Computed values

DFT (r2SCAN) run on In2SnSb in R3m finished: formation energy = 0.1 eV/atom
r2SCAN+rVV10 run on AcCuTeO6 in P312, +2.4% shear strain between [11-20] and [0001] finished: largest spin moment on one atom = 1.035 μB, energy relative to the unstrained cell = 1.547 meV/atom, shear stress = 1.517 GPa